1. monoclinic AlNbO4 [C2/m], +3% uniaxial strain along [010]: r2SCAN+D3(BJ) average ε_∞ 3.930, orientationally averaged refractive index in the long-wavelength limit 1.982
2. Al2Cd2CaSe6 [P1]: r2SCAN+D3(BJ) average ε_∞ 5.154, orientationally averaged refractive index in the long-wavelength limit 2.270
3. Na2CdHfSe2Te2 [Fmm2]: DFT (PBEsol) (remark: doubtful) average ε_∞ 5.283, orientationally averaged refractive index in the long-wavelength limit 2.298
4. Sn2AlLiO6 [R3]: r2SCAN meta-GGA average ε_∞ 3.732, orientationally averaged refractive index in the long-wavelength limit 1.932, linear birefringence (e-ray index minus o-ray index) -0.009